DFT results

Sr(La)–Sr(La) in rhombohedral LaAlO3 (R-3c) was studied in HSE06, where its metastable transition level ε(0/−) measured from the VBM equals 0.47 eV, its metastable transition level ε(0/−) measured down from the CBM equals 5.00 eV, its metastable transition level ε(−/2−) measured from the VBM equals 0.38 eV and its metastable transition level ε(−/2−) measured down from the CBM equals 5.08 eV.